We ran DFT-HSE06 on Ga on Cd's site in Mg3CdTe4 [P-43m] (an ordered alloy) (remark: spin-orbit coupling matters here, and is left out; a charge may not be stable; the host's gap may be too narrow; this method missed its lab check) and found that its transition level above valence band (+1/0) is 2.08 eV, its transition level below conduction band (+1/0) is 0.67 eV, its transition level above valence band (0/-1) is 2.14 eV and its transition level below conduction band (0/-1) is 0.62 eV.